When the (0001) face of Nb2Ni3Si Laves phase is calculated with DFT-r2SCAN, the surface formation energy is 2.46 J/m^2.

We ran DFT-r2SCAN on the (1 1 1) face of tetragonal LuBiO4 (P4/nbm) and found that its surface formation energy is 0.94 J/m^2.

We ran r2SCAN+rVV10 on the (10-14) face of rhombohedral LiHoS2 (R-3m) and found that its surface formation energy is 0.67 J/m^2.

When the (131) surface of Li2SrMg10 (Fmmm) is calculated with DFT-r2SCAN, the surface formation energy is 0.73 J/m^2.